Crystal  Symmetry  Functional  Average of the 4 shortest interatomic distances from the Cu site [Å]
Cu$_2$GaAlO$_4$  Pc  PBEsol  2.144
Cu$_2$CdZnO$_4$  Cm  PBE  1.990
MgCu$_3$O$_4$  Pm  PBEsol  1.939